Simulation summary

transition-state theory on r²SCAN+rVV10 run on Si(100)(2×1)-H, one H atop each dimer atom, etch step Cl2(g) → Cl (on a further Si and a further Si) + Cl (on a further Si), with the surface's Si-Si parted (the first reaction of Cl2 near the Si-Si back bond of (*Si)SiCl3; once the site has reacted with 2 HCl), in-plane supercell area: 1.18 nm2 (remark: this method missed its lab check on barriers; a lower path may exist; another bond may react more easily) finished: log10 of the rate of passing over the activation barrier in s⁻¹ per available site, gas reactant at 1 Torr, 25 °C = -0.8, log10 of the rate of passing over the activation barrier in s⁻¹ per available site, gas reactant at 1 Torr, 250 °C = 0.6, log10 of the rate of passing over the activation barrier in s⁻¹ per available site, gas reactant at 1 Torr, 600 °C = 1.5, log10 of the rate constant (s⁻¹) from the adsorbed state at 25 °C = 5.0, log10 of the rate constant (s⁻¹) from the adsorbed state at 250 °C = 7.9, log10 of the rate constant (s⁻¹) from the adsorbed state at 600 °C = 9.5
transition-state theory on r²SCAN+rVV10 run on fluorinated (-111) surface of monoclinic ZrO2 with 18.0 F atoms per nm², ligand transfer F* + Hacac → acac* + HF, which hands acac to a top Zr atom (originally bonded to 5 F and 3 O), in-plane supercell area: 1.33 nm2 (remark: this method missed its lab check on barriers; the barrier may be largely the molecule's release from another site; the products lie above the transition state; the starting site has a lower form; the surface is metastable, as it has a lower form) finished: log10 of the rate of passing over the activation barrier in s⁻¹ per available site, gas reactant at 1 Torr, 250 °C = 0.8, log10 of the rate of passing over the activation barrier in s⁻¹ per available site, gas reactant at 1 Torr, 350 °C = 0.5, log10 of the rate constant (s⁻¹) from the adsorbed state at 150 °C = 0.4, log10 of the rate constant (s⁻¹) from the adsorbed state at 250 °C = 2.7, log10 of the rate constant (s⁻¹) from the adsorbed state at 350 °C = 4.2
transition-state theory on r²SCAN+rVV10 run on Cl-passivated Si(001)-(2×1) with one P atom immediately below the reaction site, reaction GeH4(g) + Cl* → H* + GeH3Cl(g) (exchange with a surface group; the two bonds swap partners) at a surface Si atom, 2.36 nm² simulation cell (remark: not checked against measurements; a lower path may exist) finished: log10 of the gas-surface reaction rate in s⁻¹ per free site at a reactant gas pressure of 1 Torr and 400 °C = -7.4, log10 of the gas-surface reaction rate in s⁻¹ per free site at a reactant gas pressure of 1 Torr and 600 °C = -4.8, log10 of the gas-surface reaction rate in s⁻¹ per free site at a reactant gas pressure of 1 Torr and 800 °C = -3.1, log10 of the gas-surface reaction rate in s⁻¹ per free site at a reactant gas pressure of 1 Torr and 1000 °C = -1.9
transition-state theory on r²SCAN+rVV10 run on adsorbate-free Si(001)-(2×1) with one Sb atom immediately below the reaction site, reaction SiH3CH3(g) → SiH2CH3* + H* (dissociative adsorption) at the two atoms of one dimer (bare Si and bare Si), 2.36 nm² simulation cell (remark: this method missed its lab check on barriers) finished: log10 of the gas-surface reaction rate in s⁻¹ per free site at a reactant gas pressure of 1 Torr and 400 °C = 3.1, log10 of the gas-surface reaction rate in s⁻¹ per free site at a reactant gas pressure of 1 Torr and 600 °C = 2.8, log10 of the gas-surface reaction rate in s⁻¹ per free site at a reactant gas pressure of 1 Torr and 800 °C = 2.7, log10 of the gas-surface reaction rate in s⁻¹ per free site at a reactant gas pressure of 1 Torr and 1000 °C = 2.6, log10 of the rate constant in s⁻¹ from the adsorbed state at 400 °C = 9.8, log10 of the rate constant in s⁻¹ from the adsorbed state at 600 °C = 10.3
transition-state theory on ωB97M-V//r²SCAN+rVV10 run on Si0.5Ge0.5(100)-(2×1), with one H on each dimer atom, etch step (*Si)2(*SiH)GeH + HCl(g) → (*Si)(*SiH)GeHCl + *SiH (HCl breaking the Ge-Si back bond), at a site where one Ge atom starts bonded to H at 1.54, Si at 2.40, Si at 2.41, Si at 2.44 Å, 1.22 nm² cell (remark: r2SCAN+rVV10 missed its lab check on barriers; a lower path may exist; one random arrangement of the alloy; other bonds change too) finished: log10 of the rate of passing over the activation barrier in s⁻¹ per available site, gas reactant at 1 Torr, 25 °C = -28.0, log10 of the rate of passing over the activation barrier in s⁻¹ per available site, gas reactant at 1 Torr, 250 °C = -14.7, log10 of the rate of passing over the activation barrier in s⁻¹ per available site, gas reactant at 1 Torr, 600 °C = -7.6, log10 of the rate constant (s⁻¹) from the adsorbed state at 25 °C = -22.0, log10 of the rate constant (s⁻¹) from the adsorbed state at 250 °C = -7.6
transition-state theory on r²SCAN+rVV10 run on otherwise H-saturated 4H-SiC(0001), reaction SiH2(g) + CH3* → CH2(SiH3)* (insertion in a surface bond) at a surface Si atom, H on an adjacent Si, 0.98 nm² surface cell (remark: not checked against measurements; a structure isn't fully relaxed) finished: log10 of the gas-surface reaction rate in s⁻¹ per free site at a reactant gas pressure of 1 Torr and 1100 °C = 1.0, log10 of the gas-surface reaction rate in s⁻¹ per free site at a reactant gas pressure of 1 Torr and 1350 °C = 1.4, log10 of the gas-surface reaction rate in s⁻¹ per free site at a reactant gas pressure of 1 Torr and 1600 °C = 1.6
transition-state theory on r²SCAN+rVV10 run on unpassivated Ge(111)-2×2 surface with germanium adatoms, reaction GeH4(g) → GeH3* + H* (dissociative adsorption; GeH3 goes to the Ge rest atom and H to the Ge adatom) at an adatom and the nearest rest atom (bare Ge and bare Ge), 1.66 nm² simulation cell (remark: this method missed its lab check on barriers) finished: log10 of the gas-surface reaction rate in s⁻¹ per free site at a reactant gas pressure of 1 Torr and 300 °C = -2.4, log10 of the gas-surface reaction rate in s⁻¹ per free site at a reactant gas pressure of 1 Torr and 400 °C = -1.7, log10 of the gas-surface reaction rate in s⁻¹ per free site at a reactant gas pressure of 1 Torr and 500 °C = -1.1, log10 of the rate constant in s⁻¹ from the adsorbed state at 300 °C = 4.1, log10 of the rate constant in s⁻¹ from the adsorbed state at 400 °C = 5.1, log10 of the rate constant in s⁻¹ from the adsorbed state at 500 °C = 5.8
transition-state theory on RPBE//r²SCAN+rVV10 run on hydroxylated α-cristobalite SiO2(101) with 4.9 single silanols per nm², etch step (*O)3Si(OH) + HF(g) → (*O)2SiF(OH) + *OH (HF breaking the Si-O back bond), in-plane supercell area: 1.63 nm2 (remark: r2SCAN+rVV10 missed its lab check on barriers; a higher saddle may lie on the way) finished: log10 of the rate of passing over the activation barrier in s⁻¹ per available site, gas reactant at 1 Torr, 25 °C = -14.0, log10 of the rate of passing over the activation barrier in s⁻¹ per available site, gas reactant at 1 Torr, 250 °C = -7.1, log10 of the rate of passing over the activation barrier in s⁻¹ per available site, gas reactant at 1 Torr, 600 °C = -3.4, log10 of the rate constant (s⁻¹) from the adsorbed state at 25 °C = -9.7, log10 of the rate constant (s⁻¹) from the adsorbed state at 250 °C = -0.2, log10 of the rate constant (s⁻¹) from the adsorbed state at 600 °C = 4.9
transition-state theory on RPBE//r²SCAN+rVV10 run on β-phase Si3N4 (0001) surface functionalized with NH2 at 6.0 groups/nm² and NH at 6.0 groups/nm², etch step (*N)2(*NH)GeF + HF(g) → (*N)2GeF2···*NH2 (HF adding across the Ge-N back bond (to *NH); Ge in place of the reacting Si atom), lateral cell size: 1.50 nm² (remark: r2SCAN+rVV10 missed its lab check on barriers; a higher saddle may lie on the way) finished: log₁₀[r(1 Torr, 250 °C)/s⁻¹] for reaction from the gas phase (r per free site) = -6.5, log₁₀[r(1 Torr, 600 °C)/s⁻¹] for reaction from the gas phase (r per free site) = -3.0, log10 of the rate constant in s⁻¹ for reaction from the adsorbed state at 25 °C = -10.6, log10 of the rate constant in s⁻¹ for reaction from the adsorbed state at 250 °C = -0.7, log10 of the rate constant in s⁻¹ for reaction from the adsorbed state at 600 °C = 4.6
transition-state theory on rev-vdW-DF2//r²SCAN+rVV10 run on bare (0001) surface of α-Al2O3, ligand transfer O* + COCl2 → O-COCl* + Cl*, which hands Cl to a top Al atom (originally bonded to 3 O), in-plane supercell area: 1.37 nm2 (remark: not checked against measurements; the barrier may be largely the molecule's release from another site) finished: log10 of the rate of passing over the activation barrier in s⁻¹ per available site, gas reactant at 1 Torr, 150 °C = 2.9, log10 of the rate of passing over the activation barrier in s⁻¹ per available site, gas reactant at 1 Torr, 250 °C = 2.5, log10 of the rate of passing over the activation barrier in s⁻¹ per available site, gas reactant at 1 Torr, 350 °C = 2.3, log10 of the rate constant (s⁻¹) from the adsorbed state at 150 °C = 5.4, log10 of the rate constant (s⁻¹) from the adsorbed state at 250 °C = 6.8, log10 of the rate constant (s⁻¹) from the adsorbed state at 350 °C = 7.8
transition-state theory on HSE06-D3(BJ)//r²SCAN+rVV10 run on 2×1 reconstruction of the clean Si(001) surface, reaction SiH4(g) → SiH3* + H* (dissociative adsorption; SiH3 goes to the Si atom and H to the Ga atom) at the two atoms of one dimer (bare Si and bare Ga), 2.36 nm² simulation cell (remark: r2SCAN+rVV10 missed its lab check on barriers; a lower path may exist) finished: log10 of the gas-surface reaction rate in s⁻¹ per free site at a reactant gas pressure of 1 Torr and 400 °C = 1.2, log10 of the gas-surface reaction rate in s⁻¹ per free site at a reactant gas pressure of 1 Torr and 600 °C = 1.8, log10 of the gas-surface reaction rate in s⁻¹ per free site at a reactant gas pressure of 1 Torr and 800 °C = 2.1, log10 of the gas-surface reaction rate in s⁻¹ per free site at a reactant gas pressure of 1 Torr and 1000 °C = 2.4, log10 of the rate constant in s⁻¹ from the adsorbed state at 400 °C = 6.8, log10 of the rate constant in s⁻¹ from the adsorbed state at 600 °C = 8.1
transition-state theory on rev-vdW-DF2//r²SCAN+rVV10 run on AlN(10-10), with one NH2 on each top Al and one H on each top N, reaction N-AlEt2* + H → N-AlEt* + C2H6 (ligand's removal by a hydrogen atom; following N-H* + AlEt3 → N-AlEt2* + C2H6; the grafted Al is bonded to one N and one NH2 of the surface), 0.93 nm² cell (remark: not checked against measurements) finished: log10 of the gas-surface reaction rate in s⁻¹ per free site at a reactant gas pressure of 1 Torr and 100 °C = 0.2, log10 of the gas-surface reaction rate in s⁻¹ per free site at a reactant gas pressure of 1 Torr and 200 °C = 1.3, log10 of the gas-surface reaction rate in s⁻¹ per free site at a reactant gas pressure of 1 Torr and 300 °C = 1.9, log10 of the gas-surface reaction rate in s⁻¹ per free site at a reactant gas pressure of 1 Torr and 400 °C = 2.4, log10 of the rate constant in s⁻¹ from the adsorbed state at 100 °C = 5.0, log10 of the rate constant in s⁻¹ from the adsorbed state at 200 °C = 6.6
transition-state theory on RPBE//r²SCAN+rVV10 run on OH-covered a-InGaZnO4 with 6.9 OH nm⁻², reaction O-TaCl4* + H2O → O-TaCl3(OH)* + HCl (co-reactant's ligand exchange; following O-H* + TaCl5 → O-TaCl4* + HCl; the grafted Ta is bonded to one O and one OH of the surface), 1.16 nm² simulation cell (remark: r2SCAN+rVV10 missed its lab check on barriers; a higher saddle may lie on the way; one patch of a glass that a learned potential made) finished: log10 of the gas-surface reaction rate in s⁻¹ per free site at a reactant gas pressure of 1 Torr and 200 °C = -3.4, log10 of the gas-surface reaction rate in s⁻¹ per free site at a reactant gas pressure of 1 Torr and 300 °C = -2.4, log10 of the gas-surface reaction rate in s⁻¹ per free site at a reactant gas pressure of 1 Torr and 400 °C = -1.6
transition-state theory on HSE06-D3(BJ)//r²SCAN+rVV10 run on tetragonal SrTiO3(001) exposing a bare SrO surface plane, etch step CF3I(g) → CF3 (on 1 O and 2 Sr) + I (on 2 Sr) (CF3I breaking its C-I bond), in-plane supercell area: 1.21 nm2 (remark: not checked against measurements) finished: log10 of the rate of passing over the activation barrier in s⁻¹ per available site, gas reactant at 1 Torr, 250 °C = -7.5, log10 of the rate of passing over the activation barrier in s⁻¹ per available site, gas reactant at 1 Torr, 600 °C = -3.6, log10 of the rate constant (s⁻¹) from the adsorbed state at 25 °C = -20.6, log10 of the rate constant (s⁻¹) from the adsorbed state at 250 °C = -6.2, log10 of the rate constant (s⁻¹) from the adsorbed state at 600 °C = 1.4
transition-state theory on RPBE//r²SCAN+rVV10 run on bare wz-ZnO(10-10), ligand transfer O* + CCl4 → O-CCl3* + Cl*, which hands Cl to a top Zn atom (originally bonded to 3 O), in-plane supercell area: 1.34 nm2 (remark: not checked against measurements) finished: log10 of the rate of passing over the activation barrier in s⁻¹ per available site, gas reactant at 1 Torr, 150 °C = -9.8, log10 of the rate of passing over the activation barrier in s⁻¹ per available site, gas reactant at 1 Torr, 250 °C = -7.5, log10 of the rate of passing over the activation barrier in s⁻¹ per available site, gas reactant at 1 Torr, 350 °C = -5.9
transition-state theory on r²SCAN+rVV10 run on glassy AlF3, ligand transfer F* + SiHCl(CH3)2 → Cl* + SiHF(CH3)2, which hands Cl to a top Al atom (originally bonded to 5 F), in-plane supercell area: 1.39 nm2 (remark: this method missed its lab check on barriers; a higher saddle may lie on the way; one site of one small amorphous model; the barrier may be largely the molecule's release from another site) finished: log10 of the rate of passing over the activation barrier in s⁻¹ per available site, gas reactant at 1 Torr, 250 °C = -2.3, log10 of the rate of passing over the activation barrier in s⁻¹ per available site, gas reactant at 1 Torr, 350 °C = -1.9, log10 of the rate constant (s⁻¹) from the adsorbed state at 150 °C = -3.6, log10 of the rate constant (s⁻¹) from the adsorbed state at 250 °C = -0.6, log10 of the rate constant (s⁻¹) from the adsorbed state at 350 °C = 1.5